Simulation summary

reconstructed m-HfO<sub>2</sub>(001) (initially bare) with 8.5 per nm² of O→2 F substitutions, recoil ejection of F from the surface, F sitting 2.54 Å below the top atom, 3-fold coordinated to substrate Hf, one run after a 16.88 eV kick straight out along the normal, lateral cell area 1.06 nm², 0 K
functional: r²SCAN molecular dynamics
upward displacement of the F atom at 4.15 fs: 0.54 Å
upward displacement of the F atom at 8.45 fs: 1.08 Å
upward displacement of the F atom at 12.41 fs: 1.52 Å
upward displacement of the F atom at 18.17 fs: 2.02 Å
upward displacement of the F atom at 26.01 fs: 2.55 Å
upward displacement of the F atom at 34.91 fs: 3.04 Å

amorphous SiO<sub>2</sub> with 1.4 free OH groups per square nanometre, ligand transfer O* + SiF4 → O-SiF3* + F*, which hands F to a top Si atom (originally bonded to 4 O), 1.45 nm^2 surface supercell
functional: rev-vdW-DF2//r²SCAN+rVV10
remark: not checked against measurements; one patch of a glass that a learned potential made; the site is in a strained three-membered ring; the surface is metastable, as it has a lower form
energy of adsorption before the reaction step (negative if bound): -0.33 eV
energy change from the separated reactants to the product: -1.58 eV